Computed values

gas-phase dissociation Al(vinyl)2 → Al(vinyl) + C2H3 | CCSD(T)//ωB97X-D3(BJ) (remark: not checked against measurements) | bond dissociation energy at 0 K: 2.21 eV
aqueous-phase reaction of H2O with Ge(GeH3)2F-GeH3 (Ge cluster model) that breaks the Ge-Ge bond, direct reaction in pure water with 3 more waters included explicitly, no intermediate adduct | ωB97M-V/SMD//B3LYP-D4 (remark: this method missed its lab check) | electronic energy of the reactant complex relative to the separated reactants: -31.4 kJ/mol | electronic energy of the transition state relative to the separated reactants (Ge-O forms, Ge-Ge breaks and H transfer): 112.9 kJ/mol | electronic energy of the product complex relative to the separated reactants: -27.9 kJ/mol